Computed values

compound & symmetry & theory & enthalpy of mixing ΔH$_{mix}$ from the Amm2 end members Cd$_4$S$_3$Te and Cd$_4$Se$_3$Te [meV atom⁻¹] \\
\hline
monoclinic Cd$_4$S$_2$SeTe & Pm & PBE & 4.674 \\